The (010) surface of SrHN [Pnma] (9.7 Å film) was studied in DFT (PBEsol), where its IP equals 2.84 eV.